First-principles data

At the r2SCAN+rVV10 on rescaled r2SCAN geometries level, interstitial nitrogen (Nᵢ) diffusion in trigonal Ta₂C (No. 164) (remark: not checked against measurements) shows a migration barrier for 3D diffusion without ZPE correction of 4.03 eV and an energy barrier to diffusion in 3D with zero-point vibrational energy from r2SCAN of 4.01 eV.